r2SCAN+SOC predicts that Bi substituting for Ta in Ta2Nb2MoP5 (P-6m2) (1 in 6) has a density of states within about 0.4 eV of the Fermi energy of 0.345 states/eV per atom.
HSE06 gives a substitutional Mn impurity at the Al site (Mn_Al) in B2 AlRu (substituted fraction x = 1/16) a density of states within about 0.4 eV of the Fermi energy of 0.499 states/eV per atom, a spin polarization near the Fermi level of -22.69 % and a largest atomic spin magnetic moment of 3.700 μ_B.
r2SCAN+D3(BJ) predicts that a substitutional Mo impurity at the Ta site (Mo_Ta) (12-fold site) in B₄Ta₃ (Immm) (substituted fraction x = 1/15) has a density of states within about 0.4 eV of the Fermi energy of 0.269 states/eV per atom.
OFR2 gives B₂CoMn (Pmc2₁) a density of states within about 0.4 eV of the Fermi energy of 0.579 states/eV per atom, a spin polarization near the Fermi level of -36.62 % and a largest atomic spin magnetic moment of 1.819 μ_B.
TM gives a neutral H interstitial defect (Hᵢ) in BaO₆PdSb (P312) (27-site supercell) a density of states within about 0.4 eV of the Fermi energy of 0.547 states/eV per atom.
r2SCAN+rVV10 predicts that a neutral Ni vacancy in Ni6In2N (Fm-3m) (36-atom cell) (remark: doubtful: the average over energy may be far from the value at the Fermi level itself, and can even change the other way) has a density of states within about 0.4 eV of the Fermi energy of 0.574 states/eV per atom.
r2SCAN+SOC predicts that a substitutional Lu impurity at the Y site (Lu_Y) (15-fold site) in AgY₅Zn₂ (Fmmm) (substituted fraction x = 1/20) has a density of states within about 0.4 eV of the Fermi energy of 1.029 states/eV per atom.
HSE06 gives Al₂Ga₃Sr₃ (P2₁/m) a density of states within about 0.4 eV of the Fermi energy of 0.280 states/eV per atom.
r²SCAN predicts that Ti substituting for Hf (site 3 of 3) in Hf5In (P4/mmm) (1 in 20) has a density of states within about 0.4 eV of the Fermi energy of 0.997 states/eV per atom.
v2-sregTM predicts that a neutral Zr-on-Ru antisite defect (Zr_Ru) in Ru₂ScZr (Fm3̄m) (32-site supercell) (remark: doubtful: the average over energy may be far from the value at the Fermi level itself, and can even change the other way) has a density of states within about 0.4 eV of the Fermi energy of 0.537 states/eV per atom.
OFR2 gives Pt substituting for Ni (site 1 of 3) in Zr8Ni3Au (C222) (1 in 9) a density of states within about 0.4 eV of the Fermi energy of 1.204 states/eV per atom.
HISS gives LaMn2Al2C (P4/mmm) a density of states within about 0.4 eV of the Fermi energy of 0.274 states/eV per atom, a spin polarization near the Fermi level of -1.52 % and a largest atomic spin magnetic moment of 3.172 μ_B.
r²SCAN gives La3YPo4 (Pm-3m) a density of states within about 0.4 eV of the Fermi energy of 0.736 states/eV per atom and a max. Γ phonon freq. (computed cell) of 133.8 cm^-1.
r2SCAN+SOC predicts that a neutral Ta monovacancy (V_Ta) (site 1 of 3) in CNbTa₃ (P1̄) (30-site supercell) has a density of states within about 0.4 eV of the Fermi energy of 0.640 states/eV per atom.
rVV10 gives a substitutional Sb impurity at the Te site (Sb_Te) (next to 3 Ta) in Se₆TaTe₂W₃ (P3m1) (substituted fraction x = 1/6) a density of states within about 0.4 eV of the Fermi energy of 0.249 states/eV per atom.
LAK gives a substitutional Hg impurity at the In site (Hg_In) in Cu₃In (P6₃/mmc) (substituted fraction x = 1/6) a density of states within about 0.4 eV of the Fermi energy of 0.304 states/eV per atom.
rVV10 gives a neutral S vacancy in HfTiS2Se2 (C2/m) (36-atom cell) a density of states within about 0.4 eV of the Fermi energy of 0.463 states/eV per atom.
HSE06 predicts that Ca₃Pd₄Sr (P4/mmm) has a density of states within about 0.4 eV of the Fermi energy of 0.265 states/eV per atom.
PBEsol gives a substitutional Cu impurity at the Fe site (Cu_Fe) in Fe₂Hf₂Zn (P4/mbm) (substituted fraction x = 1/12) a density of states within about 0.4 eV of the Fermi energy of 0.959 states/eV per atom, a spin polarization near the Fermi level of -1.70 % and a largest atomic spin magnetic moment of 0.281 μ_B.
vdW-DF3-opt1 gives a substitutional As impurity at the Si site (As_Si) in SiSn₃Zr₅ (P6₃/mcm) (substituted fraction x = 1/4) a density of states within about 0.4 eV of the Fermi energy of 0.588 states/eV per atom.
PBEsol predicts that a substitutional Mo impurity at the Cr site (Mo_Cr) (next to 3 Al and 9 Cr) in Al₈Cr₅ (R3m) (substituted fraction x = 1/10) has a density of states within about 0.4 eV of the Fermi energy of 0.805 states/eV per atom, a spin polarization near the Fermi level of -4.60 %, a net μ_spin per cell of 9.745 μ_B and a largest atomic spin magnetic moment of 1.544 μ_B.
r2SCAN+rVV10 predicts that L12 NbRh₃ has a density of states within about 0.4 eV of the Fermi energy of 0.586 states/eV per atom.
HSE12 gives La2NiPdZn (Cm) a density of states within about 0.4 eV of the Fermi energy of 0.498 states/eV per atom and an enthalpy of mixing ΔH_mix from the Immm end members La₂Ni₂Zn and La₂Pd₂Zn of 5.701 meV atom⁻¹.
r²SCAN gives a neutral Cu vacancy in Hf4PdCu (Cmmm) (36-atom cell) a density of states within about 0.4 eV of the Fermi energy of 0.635 states/eV per atom.
r2SCAN+rVV10 gives Nb₆RhW (Pm3̄) a density of states within about 0.4 eV of the Fermi energy of 0.934 states/eV per atom.
HSEsol gives Ru substituting for Ir in Mg3ZrIr4 (P4/mmm) (1 in 16) a density of states within about 0.4 eV of the Fermi energy of 0.301 states/eV per atom.
HSE06 predicts that a neutral Ti monovacancy (V_Ti) (next to 8 Mo and 6 Ti) in MoTi (Pmmn) (32-site supercell) has a density of states within about 0.4 eV of the Fermi energy of 0.746 states/eV per atom.
PBEsol predicts that a neutral Al-on-Mo antisite defect (Al_Mo) in Al₆MoTi (P4/mmm) (32-site supercell) has a density of states within about 0.4 eV of the Fermi energy of 0.369 states/eV per atom.
r²SCAN gives a substitutional Sb impurity at the W site (Sb_W) (site 1 of 2) in N₅TaW₄ (Cm) (substituted fraction x = 1/12) a density of states within about 0.4 eV of the Fermi energy of 0.218 states/eV per atom.
HISS predicts that a substitutional Li impurity at the Pd site (Li_Pd) (next to 10 Pd and 2 Sn) in Pd₅Sn (R32) (substituted fraction x = 1/20) has a density of states within about 0.4 eV of the Fermi energy of 0.349 states/eV per atom.
r2SCAN+D3(BJ) predicts that Hf₂PSSe (P1) has a density of states within about 0.4 eV of the Fermi energy of 0.272 states/eV per atom and an enthalpy of mixing ΔH_mix from the R3̄m end members Hf₂PSe₂ and Hf₂PS₂ of 0.722 meV atom⁻¹.
HSE06 predicts that CaSi₂SrZn₂ (P3̄m1) has a density of states within about 0.4 eV of the Fermi energy of 0.176 states/eV per atom.